Simulation summary

FePt2Ni (No. 123), -1.5% (001) biaxial strain; rMS-RPBEl; total magnetic moment per atom 1.25 μB/atom
Sr6N2BiAs (No. 225), at the lattice parameters of Sr6N2BiSb; HSE06; calculated band-gap energy 1.13 eV
Ba2P2O5 (No. 123); GGA-PBEsol; ΔEf -1.94 eV/atom
In4SbSe3 (I4/mmm); GGA-PBEsol; DOS near EF (about ±0.2 eV) 0.363 states/eV per atom